First-principles data

r²SCAN+U+rVV10 run on K2Co(CO3)2·4H2O (P21/c) finished: average Bader charge of K = 0.88 e, average Bader charge of Co = 1.46 e, average Bader charge of H = 0.64 e, average Bader charge of C = 2.35 e, average Bader charge of O = -1.30 e
r²SCAN run on Mo5V2Ti4 (P-1) finished: average Bader charge of Ti = 0.94 e, average Bader charge of V = 0.13 e, average Bader charge of Mo = -0.80 e
r²SCAN run on Na2TlCO7P (P21/m) finished: average Bader charge of Na = 0.90 e, average Bader charge of Tl = 1.73 e, average Bader charge of C = 2.35 e, average Bader charge of P = 3.86 e, average Bader charge of O = -1.39 e
r²SCAN run on Ba3Li2NaH9 (P-3m1) finished: average Bader charge of Na = 0.79 e, average Bader charge of Li = 0.87 e, average Bader charge of Ba = 1.41 e, average Bader charge of H = -0.75 e
r²SCAN run on PbNa4O4 (P-1) finished: average Bader charge of Na = 0.86 e, average Bader charge of Pb = 1.79 e, average Bader charge of O = -1.31 e
r²SCAN run on BaInGa (P4/nmm) finished: average Bader charge of Ba = 1.13 e, average Bader charge of In = -0.26 e, average Bader charge of Ga = -0.87 e
r²SCAN run on Pd4Ca (Imma) finished: average Bader charge of Ca = 1.35 e, average Bader charge of Pd = -0.34 e
r²SCAN run on Mg15Ga (P-6m2) finished: average Bader charge of Ga = -2.59 e